Calculated properties

DFT-PBEsol predicts that a selenium substitutional on oxygen in Cs2IrOCl5 (space group #63) (substituted fraction x = 1/4) has a maximum local spin moment of 0.788 Bohr magnetons.

r2SCAN+rVV10 predicts that Li2MnF5 (space group #15) has a maximum local spin moment of 3.422 Bohr magnetons.

mBEEF predicts that the Cs2TlRuF6 (110) surface (space group #225) (13.0 Å thick) has a maximum local spin moment of 0.892 Bohr magnetons.

DFT (LDA) gives CaCoS2O8 (space group #12) a maximum local spin moment of 2.651 Bohr magnetons.

DFT (LDA) gives a neutral gallium antisite on the arsenic site in Ga4P2AsSb (space group #6) (32 atoms/cell) a maximum local spin moment of 0.001 Bohr magnetons.

BLYP gives CaVO2 (space group #12) a maximum local spin moment of 2.358 Bohr magnetons.

DFT-r2SCAN predicts that the Y2Fe3Si (10-10) surface (space group #194) (13.2 Å thick) (remark: doubtful: the result may have an error that comes from the set-up or the analysis) has a maximum local spin moment of 2.860 Bohr magnetons.

DFT-r2SCAN gives the Cs2UI6 (10-10) surface (space group #164) (14.3 Å thick) a maximum local spin moment of 2.072 Bohr magnetons.

DFT-r2SCAN predicts that CdCo2F6 (space group #162) has a maximum local spin moment of 2.695 Bohr magnetons.

DFT (LDA) predicts that CsVMo2O8 (space group P-3m1) has a maximum local spin moment of 1.742 Bohr magnetons.

DFT-r2SCAN predicts that a manganese substitutional on titanium (site 4 of 4) in Ti4Ru2NiAl9 (space group #99) (substituted fraction x = 1/8) has a maximum local spin moment of 3.486 Bohr magnetons.

BLYP predicts that Ba2CuF6 (space group #64) has a maximum local spin moment of 0.677 Bohr magnetons.

r2SCAN+D3(BJ) predicts that neutral hydrogen in an interstitial position in NaBe4As3 (space group #123) (64 atoms/cell) (remark: doubtful: differences from other cells or methods may come from unequal k-meshes, smearings or other settings) has a maximum local spin moment of 0.288 Bohr magnetons.

r2SCAN+rVV10 gives LaCrO4 (space group #14) a maximum local spin moment of 0.808 Bohr magnetons.

DFT-HSE06 gives MnSb4Se7 (space group #12) (remark: not the ground state) a maximum local spin moment of 4.529 Bohr magnetons.

DFT-PBEsol predicts that MgMoF5 (space group #15) (remark: not the ground state) has a maximum local spin moment of 1.875 Bohr magnetons.

PBEsol+U predicts that a copper substitutional on chromium in CrSnO2 (space group #194) (substituted fraction x = 1/8) has a maximum local spin moment of 3.052 Bohr magnetons.

DFT-HSE06 predicts that LaNiO3 (space group #74) has a maximum local spin moment of 1.211 Bohr magnetons.

DFT (LDA) gives LaNiO6I (space group P312) a maximum local spin moment of 1.514 Bohr magnetons.

DFT (LDA) predicts that an atomically thin sheet of DySI (space group #59) (1 monolayer) (remark: not the ground state) has a maximum local spin moment of 5.017 Bohr magnetons.

r2SCAN-L gives a neutral Ti vacancy in TiGeO4 (space group I41md) (48-atom cell) a maximum local spin moment of 0.633 Bohr magnetons.

DFT-PBEsol predicts that a molybdenum substitutional on silicon in cubic perovskite SrSiO3 (substituted fraction x = 1/8) (remark: doubtful: differences from other cells or methods may come from unequal k-meshes, smearings or other settings) has a maximum local spin moment of 1.111 Bohr magnetons.

rVV10 predicts that a neutral vacant hydrogen site (site 1 of 3) in Be2H3BO5 (space group #1) (33 atoms/cell) (remark: doubtful: the result may have an error that comes from the set-up or the analysis) has a maximum local spin moment of 0.249 Bohr magnetons.

RS-DDH predicts that Ge substituting for O in AgNCO (space group P21/m) (1 in 8) (remark: doubtful: the result may have an error that comes from the set-up or the analysis) has a maximum local spin moment of 0.228 Bohr magnetons.